Computed values

Task: estimate the harmonic transition-state theory on optB88-vdW//rev-vdW-DF2 result for the surface reaction SiCl4* → SiCl3* + Cl* over IrSi(011), Si-terminated, axes b < a < c, with a preadsorbed Ir density of 19.1 per nm² (supercell area of 1.57 nm²) (remark: the same calculation in rev-vdW-DF2 missed its lab check on clean surfaces' barriers; the surface itself rearranges; may be too fast, as any rise to the separated fragments isn't counted).
Answer: base-10 logarithm of the forward reaction rate constant in s⁻¹ at 200 °C 9.2, base-10 logarithm of the forward reaction rate constant in s⁻¹ at 300 °C 9.7 and base-10 logarithm of the forward reaction rate constant in s⁻¹ at 400 °C 10.1

Task: estimate the harmonic transition-state theory on r²SCAN+rVV10//rev-vdW-DF2 result for the elementary step SiH2F* → SiH2* + F* on the Si-terminated ZrSi2(021) surface, axes c < a < b (remark: the same calculation in rev-vdW-DF2 missed its lab check on barriers).
Answer: base-10 logarithm of the forward reaction rate constant in s⁻¹ at 200 °C 4.0, base-10 logarithm of the forward reaction rate constant in s⁻¹ at 300 °C 5.4, base-10 logarithm of the forward reaction rate constant in s⁻¹ at 400 °C 6.4 and log10 of the backward rate constant in site⁻¹ s⁻¹ at 300 °C and unit coverages 3.4

Task: estimate the harmonic transition-state theory on rev-vdW-DF2 result for the reaction MoOF4* → MoF4* + O* on Mo(110) precovered with 14.3 Zn per nm² (1.12 nm² cell) (remark: this method missed its lab check on clean surfaces' barriers; DFT didn't follow the whole path; may be too fast, as any rise to the separated fragments isn't counted).
Answer: base-10 logarithm of the forward reaction rate constant in s⁻¹ at 200 °C -5.6, base-10 logarithm of the forward reaction rate constant in s⁻¹ at 300 °C -2.5, base-10 logarithm of the forward reaction rate constant in s⁻¹ at 400 °C -0.3 and log10 of the reaction probability per gas-surface collision at 300 °C -8.4

Task: estimate the harmonic transition-state theory on r²SCAN+rVV10//rev-vdW-DF2 result for the conversion of Rh(acac)(CO)2* to co-adsorbed Rh(acac)(CO)* and CO* on Rh(211) covered beforehand with 5.6 CH3 per nm² (1.78 nm² cell, acac: acetylacetonate) (remark: the same calculation in rev-vdW-DF2 missed its lab check on clean surfaces' barriers; the slab's lower magnetic state isn't used; may be too fast, as any rise to the separated fragments isn't counted).
Answer: base-10 logarithm of the forward reaction rate constant in s⁻¹ at 200 °C 11.2, base-10 logarithm of the forward reaction rate constant in s⁻¹ at 300 °C 11.6, base-10 logarithm of the forward reaction rate constant in s⁻¹ at 400 °C 11.8 and log10(reaction probability per collision from the gas) at 300 °C, site blocking by the layer ignored 0.0

Q: What does harmonic transition-state theory on RPBE//rev-vdW-DF2 give for CH3C(C)CH(a) → CH3CCH(a) + C(a), RuAl(110), Al/Ru termination?
A: The base-10 logarithm of the forward reaction rate constant in s⁻¹ at 200 °C is 3.7, the base-10 logarithm of the forward reaction rate constant in s⁻¹ at 300 °C is 5.4, the base-10 logarithm of the forward reaction rate constant in s⁻¹ at 400 °C is 6.6 and the log10 of the backward rate constant in site⁻¹ s⁻¹ at 300 °C and unit coverages is 0.2.

Q: What does harmonic transition-state theory on optB88-vdW//rev-vdW-DF2 give for the dissociation of SiH2N(C(CH3)(NCH3))(CH3)* into SiHN(C(CH3)(NCH3))(CH3)* and H* on Co/Si-terminated CoSi2(110) (remark: the same calculation in rev-vdW-DF2 missed its lab check on barriers)?
A: The base-10 logarithm of the forward reaction rate constant in s⁻¹ at 200 °C is 11.7, the base-10 logarithm of the forward reaction rate constant in s⁻¹ at 300 °C is 12.0, the base-10 logarithm of the forward reaction rate constant in s⁻¹ at 400 °C is 12.2 and the log10 of the backward rate constant in site⁻¹ s⁻¹ at 300 °C and unit coverages is 12.3.

Q: What does harmonic transition-state theory on rev-vdW-DF2 give for CH3CH2I* → C2H5* + I* on Ru(0001) precovered with 11.8 F/nm² (supercell area of 1.02 nm²) (remark: this method missed its lab check on clean surfaces' barriers; the barrier may be far too high, as the path may not begin at the reactant's lowest pose; only an estimate, as no saddle converged)?
A: The base-10 logarithm of the forward reaction rate constant in s⁻¹ at 200 °C is -7.7, the base-10 logarithm of the forward reaction rate constant in s⁻¹ at 300 °C is -4.1, the base-10 logarithm of the forward reaction rate constant in s⁻¹ at 400 °C is -1.6 and the log10(reaction probability per collision from the gas) at 300 °C, site blocking by the layer ignored is -9.4.

Task: estimate the harmonic transition-state theory on r²SCAN+rVV10//rev-vdW-DF2 result for the reaction Ni(CH2CHCH2)(Cp)* → Ni(CH2CHCH2)* + (Cp)* on Ni/Si-terminated NiSi(111) precovered with 2.6 Si per nm² (supercell area of 1.16 nm²) (remark: the same calculation in rev-vdW-DF2 missed its lab check on clean surfaces' barriers; DFT didn't follow the whole path; may be too fast, as any rise to the separated fragments isn't counted).
Answer: base-10 logarithm of the forward reaction rate constant in s⁻¹ at 200 °C 1.6, base-10 logarithm of the forward reaction rate constant in s⁻¹ at 300 °C 3.6 and base-10 logarithm of the forward reaction rate constant in s⁻¹ at 400 °C 5.1

Task: estimate the harmonic transition-state theory on r²SCAN+rVV10//rev-vdW-DF2 result for the reaction CCH2CHCCCHCHC* → CCHCHCCCHCHC* + H* on Ir(100) (remark: the same calculation in rev-vdW-DF2 missed its lab check on barriers).
Answer: base-10 logarithm of the forward reaction rate constant in s⁻¹ at 200 °C 6.3, base-10 logarithm of the forward reaction rate constant in s⁻¹ at 300 °C 7.5, base-10 logarithm of the forward reaction rate constant in s⁻¹ at 400 °C 8.4 and log10 of the backward rate constant in site⁻¹ s⁻¹ at 300 °C and unit coverages 3.6

Task: estimate the harmonic transition-state theory on optB88-vdW//rev-vdW-DF2 result for the reaction Si3H8* + Cl* → SiH3SiH2SiH2* + HCl* on Si-terminated PtSi(011) (axes b < a < c) precovered with 6.3 Cl per nm² (supercell area of 1.58 nm²) (remark: the same calculation in rev-vdW-DF2 missed its lab check on clean surfaces' barriers; the layer rearranges into a higher form than its reference, and a lower one may exist).
Answer: log10 of the forward rate constant in s⁻¹ at 200 °C, per site at unit coverages -7.2, log10 of the forward rate constant in s⁻¹ at 300 °C, per site at unit coverages -4.0 and log10 of the forward rate constant in s⁻¹ at 400 °C, per site at unit coverages -1.7

Task: estimate the harmonic transition-state theory on optB88-vdW//rev-vdW-DF2 result for SiCH3* + H* → CH4* + Si* on Pt(111) (remark: the same calculation in rev-vdW-DF2 missed its lab check on barriers).
Answer: log10 of the forward rate constant in s⁻¹ at 200 °C, per site at unit coverages -10.2, log10 of the forward rate constant in s⁻¹ at 300 °C, per site at unit coverages -6.1, log10 of the forward rate constant in s⁻¹ at 400 °C, per site at unit coverages -3.3 and log10 of the backward rate constant in site⁻¹ s⁻¹ at 300 °C and unit coverages -1.5

Q: What does harmonic transition-state theory on r²SCAN+rVV10//rev-vdW-DF2 give for the reaction ZrCpCl3* + AlI2* → ZrCpCl2* + AlClI2* on Al-terminated D023-ZrAl3(110) (remark: the same calculation in rev-vdW-DF2 missed its lab check on barriers)?
A: The log10 of the forward rate constant in s⁻¹ at 200 °C, per site at unit coverages is 9.4, the log10 of the forward rate constant in s⁻¹ at 300 °C, per site at unit coverages is 9.9, the log10 of the forward rate constant in s⁻¹ at 400 °C, per site at unit coverages is 10.2 and the log10 of the backward rate constant in site⁻¹ s⁻¹ at 300 °C and unit coverages is 5.9.

Q: What does harmonic transition-state theory on optB88-vdW//rev-vdW-DF2 give for the reaction Al(C2H5)2(Cp)* → Al(C2H5)(Cp)* + C2H5* on Al-terminated NiAl(100) (remark: the same calculation in rev-vdW-DF2 missed its lab check on barriers; an adsorbate's ring lies on the surface, and has nearly left its metal)?
A: The base-10 logarithm of the forward reaction rate constant in s⁻¹ at 200 °C is 8.6, the base-10 logarithm of the forward reaction rate constant in s⁻¹ at 300 °C is 9.3, the base-10 logarithm of the forward reaction rate constant in s⁻¹ at 400 °C is 9.9 and the log10 of the backward rate constant in site⁻¹ s⁻¹ at 300 °C and unit coverages is 5.3.

Q: What does harmonic transition-state theory on RPBE//rev-vdW-DF2 give for the reaction Sc(Me-amd)Cp2* → Sc(cyclo[CCHCHCHCH])(Me-amd)(Cp)* + H* on Al/Sc-terminated Al3Sc(111) precovered with 6.9 H per nm² (2.03 nm² cell, Me-amd: N,N'-dimethylacetamidinate) (remark: the surface itself rearranges; the search may have missed a lower arrangement of the layer; may be too fast, as any rise to the separated fragments isn't counted; the reactant is unbound in this method, so this means little)?
A: The base-10 logarithm of the forward reaction rate constant in s⁻¹ at 200 °C is -2.2, the base-10 logarithm of the forward reaction rate constant in s⁻¹ at 300 °C is 0.3 and the base-10 logarithm of the forward reaction rate constant in s⁻¹ at 400 °C is 2.1.

Q: What does harmonic transition-state theory on RPBE//rev-vdW-DF2 give for Cl transfer to the surface (SiCl4* → SiCl3* + Cl*) on the Si-terminated TaSi2(10-12) slab with a preadsorbed Br layer of 6.5 atoms nm⁻² (supercell area of 1.53 nm²) (remark: the barrier may be too high, as the path starts above the reactants' lowest state; the layer rearranges into a higher form than its reference, and a lower one may exist; DFT didn't follow the whole path; may be too fast, as any rise to the separated fragments isn't counted; the reactant is unbound in this method, so this means little)?
A: The base-10 logarithm of the forward reaction rate constant in s⁻¹ at 200 °C is -23.9, the base-10 logarithm of the forward reaction rate constant in s⁻¹ at 300 °C is -17.6 and the base-10 logarithm of the forward reaction rate constant in s⁻¹ at 400 °C is -13.2.

Q: What does harmonic transition-state theory on RPBE//rev-vdW-DF2 give for the reaction Al(hfac)(CH3)2* → Al(CH3)2* + hfac* on Al/Cu-terminated θ-CuAl2(101) (hfac: hexafluoroacetylacetonate) (remark: no saddle, and the path may rise further; the reactant is unbound in this method, so this means little)?
A: The base-10 logarithm of the forward reaction rate constant in s⁻¹ at 200 °C is 7.7, the base-10 logarithm of the forward reaction rate constant in s⁻¹ at 300 °C is 9.1 and the base-10 logarithm of the forward reaction rate constant in s⁻¹ at 400 °C is 10.1.

Task: estimate the harmonic transition-state theory on optB88-vdW//rev-vdW-DF2 result for Si3H8* + F* → SiH3SiH2SiH2* + HF* on the Si-terminated (10-11) surface of hexagonal MoSi2 (remark: the same calculation in rev-vdW-DF2 missed its lab check on barriers; the surface itself rearranges).
Answer: log10 of the forward rate constant in s⁻¹ at 200 °C, per site at unit coverages -4.9, log10 of the forward rate constant in s⁻¹ at 300 °C, per site at unit coverages -1.9 and log10 of the forward rate constant in s⁻¹ at 400 °C, per site at unit coverages 0.2

Q: What does harmonic transition-state theory on rev-vdW-DF2 give for the reaction AlCpI* → AlI* + (Cp)* on Al/Co-terminated CoAl(110) (remark: this method missed its lab check on barriers; an adsorbate's ring lies on the surface, and has nearly left its metal; the program warned about an electronic state)?
A: The base-10 logarithm of the forward reaction rate constant in s⁻¹ at 200 °C is 7.3, the base-10 logarithm of the forward reaction rate constant in s⁻¹ at 300 °C is 8.4 and the base-10 logarithm of the forward reaction rate constant in s⁻¹ at 400 °C is 9.2.

Q: What does harmonic transition-state theory on rev-vdW-DF2 give for NbF5* + Si* → NbF4* + SiF* on Si-terminated NbSi2(10-12) with a Si precoverage of 13.7 per nm² (supercell area of 1.53 nm²) (remark: this method missed its lab check on clean surfaces' barriers; a ligand has nearly left the adsorbed molecule; the surface itself rearranges; the layer has a lower arrangement that the search missed; may be too fast, as any rise to the separated fragments isn't counted)?
A: The log10 of the forward rate constant in s⁻¹ at 200 °C, per site at unit coverages is 7.0, the log10 of the forward rate constant in s⁻¹ at 300 °C, per site at unit coverages is 8.1 and the log10 of the forward rate constant in s⁻¹ at 400 °C, per site at unit coverages is 8.8.

Q: What does harmonic transition-state theory on rev-vdW-DF2 give for the reaction Ti(N(CH3)2)2Cl2* → Ti(CH3NCH2)(N(CH3)2)Cl2* + H* on Si-terminated C54-TiSi2(111) precovered with 13.9 H per nm² (1.36 nm² cell) (remark: this method missed its lab check on clean surfaces' barriers; the surface itself rearranges; may include a further rebuilding of the surface; may be too fast, as any rise to the separated fragments isn't counted)?
A: The base-10 logarithm of the forward reaction rate constant in s⁻¹ at 200 °C is -1.1, the base-10 logarithm of the forward reaction rate constant in s⁻¹ at 300 °C is 1.3, the base-10 logarithm of the forward reaction rate constant in s⁻¹ at 400 °C is 3.0 and the log10(reaction probability per collision from the gas) at 300 °C, site blocking by the layer ignored is -11.3.

Task: estimate the harmonic transition-state theory on optB88-vdW//rev-vdW-DF2 result for the reaction H2* + I* → HI* + H* on Al-terminated Al3Ta(110) precovered with 6.5 I per nm² (1.4 nm² cell) (remark: the same calculation in rev-vdW-DF2 missed its lab check on clean surfaces' barriers; the layer rearranges into a higher form than its reference, and a lower one may exist; an adsorbed state may be short-lived; the layer has a lower arrangement that the search missed; only an estimate, as no saddle converged).
Answer: log10 of the forward rate constant in s⁻¹ at 200 °C, per site at unit coverages -1.4, log10 of the forward rate constant in s⁻¹ at 300 °C, per site at unit coverages 0.6 and log10 of the forward rate constant in s⁻¹ at 400 °C, per site at unit coverages 1.9

Q: What does harmonic transition-state theory on r²SCAN+rVV10//rev-vdW-DF2 give for SiH2CH3(a) → SiHCH3(a) + H(a) on Ti5Si3(0001)-Si/Ti (remark: the same calculation in rev-vdW-DF2 missed its lab check on barriers; run without spin, with rev-vdW-DF2's change with spin added; the program warned about an electronic state)?
A: The base-10 logarithm of the forward reaction rate constant in s⁻¹ at 200 °C is 4.9, the base-10 logarithm of the forward reaction rate constant in s⁻¹ at 300 °C is 6.3, the base-10 logarithm of the forward reaction rate constant in s⁻¹ at 400 °C is 7.2 and the log10 of the backward rate constant in site⁻¹ s⁻¹ at 300 °C and unit coverages is 1.4.

Q: What does harmonic transition-state theory on optB88-vdW//rev-vdW-DF2 give for the W(110) surface reaction step Al(CH3)2(s) + WBr5(s) → Al(CH3)2Br(s) + WBr4(s), with (s) denoting an adsorbed surface species (remark: the same calculation in rev-vdW-DF2 missed its lab check on barriers; the saddle is mainly another motion than the bond's breaking; a reactant or product has no intact minimum; further bonds break past the saddle)?
A: The log10 of the forward rate constant in s⁻¹ at 200 °C, per site at unit coverages is 10.9, the log10 of the forward rate constant in s⁻¹ at 300 °C, per site at unit coverages is 11.1 and the log10 of the forward rate constant in s⁻¹ at 400 °C, per site at unit coverages is 11.3.

Q: What does harmonic transition-state theory on RPBE//rev-vdW-DF2 give for the reaction SiH3CH3* → CH3* + SiH3* on Ru/Si-terminated CsCl-type RuSi(110) precovered with 8.2 CH3 per nm² (supercell area of 0.97 nm²) (remark: the surface itself rearranges; the layer rearranges into a higher form than its reference, and a lower one may exist; the saddle has no imaginary mode on a rigid slab; the saddle is mainly another motion than the bond's breaking; the reactant is unbound in this method, so this means little)?
A: The base-10 logarithm of the forward reaction rate constant in s⁻¹ at 200 °C is -14.9, the base-10 logarithm of the forward reaction rate constant in s⁻¹ at 300 °C is -10.2 and the base-10 logarithm of the forward reaction rate constant in s⁻¹ at 400 °C is -6.9.